First-principles data

| crystal | case | method | remark | isotropic ⁶⁷Zn hyperfine coupling [MHz] | principal ⁶⁷Zn hyperfine value (smallest in size) [MHz] | principal ⁶⁷Zn hyperfine value (middle in size) [MHz] | principal ⁶⁷Zn hyperfine value (largest in size) [MHz] |
|---|---|---|---|---|---|---|---|
| a-Ga-Zn-O (cation ratio Ga:Zn = 1:5) | Zn atom (neighbours O at 1.93, 2.05, 2.12 and 2.13 Å; H at 1.70 Å; nearest metal Zn at 3.04 Å; 1.7 Å from the defect) at interstitial H (charge 0; as H on metal; nearest metals Zn at 1.7 Å, Zn at 1.7 Å, Ga at 2.9 Å, Zn at 3.0 Å and Zn at 3.1 Å) | LAK on r2SCAN geometries | a learned potential made the glass; the structure isn't a minimum in HSE06; the isotropic part lacks core polarization; this form is never the stable one in HSE06 | -33.3 | -14.3 | -34.2 | -51.5 |
| melt-quenched amorphous InGaZnO$_4$ (quench rate 270 K/ps) | Zn atom (neighbours O at 1.98, 2.01, 2.07, 2.23 and 2.28 Å; nearest metal Zn at 2.82 Å; 2.43 Å from the defect) at interstitial H (charge 0; as H on metal; nearest metals Zn at 1.8 Å, Ga at 2.3 Å, Zn at 2.4 Å, Ga at 2.5 Å and Ga at 3.3 Å) | HSE06 on r2SCAN geometries | a learned potential made the glass; the structure isn't a minimum in HSE06; the isotropic part lacks core polarization; this form is never the stable one in HSE06 | -10.0 | -9.6 | -10.1 | -10.4 |
| amorphous In-Ga-Zn oxide (In:Ga:Zn = 1:3:6) | Zn atom (neighbours O at 1.94, 2.00 and 2.03 Å; nearest metal Zn at 2.84 Å; 1.81 Å from the defect) with the most spin in its sphere at an O vacancy (charge +1; the missing O was bonded to 4 Zn; nearest metals Zn at 1.8 Å, Zn at 2.1 Å, Zn at 2.7 Å, Zn at 2.8 Å and Ga at 3.5 Å) | HSE06 on r2SCAN geometries | not checked against measurements; a learned potential made the glass; the isotropic part lacks core polarization; this form is never the stable one in HSE06 | 375 | 364 | 365 | 396 |